Simulation summary

PBEsol run on Cd2Hg2S3Se [Pm], -1.5% biaxial strain in the (010) plane finished: volume per atom = 25.5 A^3/atom
PBEsol run on RuSnPb [Ima2] finished: volume per atom = 20.3 A^3/atom
r2SCAN run on Ba2ZnF6 [I4/mmm] finished: volume per atom = 15.1 A^3/atom
HISS run on MoP₂ [Cmc2₁], at 12 GPa finished: volume per atom = 13.5 A^3/atom
r2SCAN run on In₃Ga₂P₂Bi₃ [R3m] finished: volume per atom = 30.7 A^3/atom
r2SCAN run on MoPd [R-3m] finished: volume per atom = 15.2 A^3/atom
PBEsol run on Fe6Co2PtNi [P4mm] finished: volume per atom = 11.5 A^3/atom
SevenNet-0 (machine-learned potential) run on CrRu2Rh6 [C2/m], +2.4% biaxial strain in the (001) plane finished: volume per atom = 14.4 A^3/atom
LDA run on FePd₇ [Fm-3m], (110)-plane biaxial strain: +0.75% finished: volume per atom = 14.0 A^3/atom
PBEsol run on MnFeZrGe₂ [I-4m2] finished: volume per atom = 14.8 A^3/atom
rev-vdW-DF2 run on ZrPdAuIn [F-43m] finished: volume per atom = 18.6 A^3/atom
AM05 run on PdFe₂Te₄ [C2/m], parallel magnetic moments finished: volume per atom = 20.5 A^3/atom